Calculated properties

optB88-vdW//rev-vdW-DF2 gives NH2 on C6H6/Mo(110) at a precoverage of 1.1 C6H6/nm² (lateral cell area: 1.75 nm²) (remark: the same calculation in rev-vdW-DF2 missed its lab check on clean surfaces; the clean surface's cell may differ in width) a coverage-induced change in adsorption energy from the clean surface (positive if weaker) of 0.07 eV.

rev-vdW-DF2 gives HI adsorbed on Ru(0001) precovered with 5.9 I per nm² (1.02 nm² cell) (remark: this method missed its lab check on clean surfaces; an adsorbed state may be short-lived) a coverage-induced change in adsorption energy from the clean surface (positive if weaker) of 0.04 eV.

rev-vdW-DF2 predicts that O2 on O/Rh(111) at an O precoverage of 9.9 atoms/nm² (lateral cell area: 1.01 nm²) (remark: this method missed its lab check on clean surfaces; the layer rearranges into a higher form than its reference, and a lower one may exist; an adsorbed state may be short-lived; the search may have missed a lower arrangement of the layer) has a coverage-induced change in adsorption energy from the clean surface (positive if weaker) of 1.28 eV.